First-principles data

## V5Cr4Au in P4/mmm
r2SCAN meta-GGA results
CIE L*: 79
a*: -2
CIELAB yellow-blue coordinate b*: -4
C*_ab: 5

## C15 Ni2Ca
r2SCAN meta-GGA results
CIE L*: 80
a*: -2
CIELAB yellow-blue coordinate b*: 12
C*_ab: 12

## ordered Mg2.5Zn0.5Ag2 in P4/mmm
r2SCAN meta-GGA results
CIE L*: 92
a*: -1
CIELAB yellow-blue coordinate b*: -2
C*_ab: 2

## Ir5Sc2Sb in Pbam
r2SCAN meta-GGA results
CIE L*: 81
a*: -1
CIELAB yellow-blue coordinate b*: 0.00
C*_ab: 1

## InCo2Sc3 in P4/mmm
r2SCAN meta-GGA results
CIE L*: 74
a*: -2
CIELAB yellow-blue coordinate b*: -1
C*_ab: 2

## InAg2Ho in Fm-3m
r2SCAN meta-GGA results
CIE L*: 81
a*: -4
CIELAB yellow-blue coordinate b*: 8
C*_ab: 9

## Cu2Sc5 in C2/c
r2SCAN meta-GGA results
CIE L*: 78
a*: -2
CIELAB yellow-blue coordinate b*: 7
C*_ab: 7

## SrAg3Cd2 in P6/mmm
r2SCAN meta-GGA results
CIE L*: 89
a*: 2
CIELAB yellow-blue coordinate b*: 10
C*_ab: 10

## PtLaH5 in C2/c
r2SCAN meta-GGA results
CIE L*: 58
a*: -1
CIELAB yellow-blue coordinate b*: 5
C*_ab: 6

## IrNb6Ta in Cmmm
r2SCAN meta-GGA results
CIE L*: 84
a*: -1
CIELAB yellow-blue coordinate b*: 6
C*_ab: 6

## Heusler SnHfCo2
r2SCAN meta-GGA results
CIE L*: 76
a*: 2
CIELAB yellow-blue coordinate b*: 4
C*_ab: 4

## AgCuYSi2 in I-4m2
r2SCAN meta-GGA results
CIE L*: 74
a*: 5
CIELAB yellow-blue coordinate b*: 0.00
C*_ab: 5